Simulation summary

We ran B3LYP-D4/C-PCM on the first transition state in the aqueous cleavage of the Sn-N bond of Sn(OH)3-NHSn(OH)3 (a cluster model of the oxidised surface of a nitride of Sn) by H2O2 (keeping its O-O bond) (3 further explicit waters, etchant at 1 mol/L, a path on which the metal first binds the new group; at this point: Sn-O forms and H transfer) and found that its Sn(central)–N(leaving) bond length is 2.124 angstrom, its magnitude of the imaginary frequency ν‡ is 113 cm-1, its length of the partially formed Sn-O bond is 2.887 angstrom and its forming bond–leaving group bond angle is 82 degrees.